First-principles data

crystal; space group; case; experimental value; functional; result
AgBiTe; C2/m; -; -; r2SCAN+rVV10; "rigidity modulus 13 GPa; E 34 GPa"
La3BiO2(20-1) surface; C2/m; -; -; r2SCAN+rVV10; WF 2.39 eV
CdAs2; I4122; -; density 5.8 g/cm³ (directly measured); r2SCAN; "ρ_calc 5.71 g/cc; ΔE vs. competing phases -31 meV atom⁻¹; cohesive energy of the solid 2.42 eV atom⁻¹"
CaB2O4-I; -; -; -; r2SCAN+U, scaled to measurement; Mn²⁺ emission energy (r2SCAN+U) 2.34 eV
InSbSe; P21/m; -; -; r2SCAN+rVV10; volume 29.2 Å3/atom
Rh4Be3Si(100) surface; I4/mmm; -; -; r2SCAN; surface formation energy 2.45 J/m^2
Mn2VO5; C2/c; -; -; HSE06; E_f -2.17 eV atom⁻¹
SrRh6Sb4; P-6m2; -; -; r2SCAN; net spin moment 0.00 μB/atom
TiW8; I4/mmm; -; -; r2SCAN; E_f -0.06 eV atom⁻¹
Sc2Ti2O7; C2/m; -; -; r2SCAN+U; "equilibrium crystal shape (ECS) elongation 1.018; flatness of the Wulff construction 1.08; percentage area of the main crystallographic form in the equilibrium habit 30 %; average surface energy of the equilibrium crystal shape 1.12 J/m^2; nanoparticle formation energy (size 5 nm) -3.461 eV atom⁻¹; degree of sphericity of the equilibrium crystal habit 0.93"
MgSi23; Pm-3n; interstitial C; -; r2SCAN; "ΔV on adding one C atom 5.7 Å^3; change in the cell's net magnetic moment due to a single carbon interstitial 0.00 μB"
VIr2Al8; C2/m; -; -; r2SCAN; "largest local moment 1.14 μB; net magnetization 0.00 T; abs(P(EF)) 0.00 %; energy of the lowest non-ferromagnetic order relative to the ferromagnetic state -28.8 meV per magnetic atom"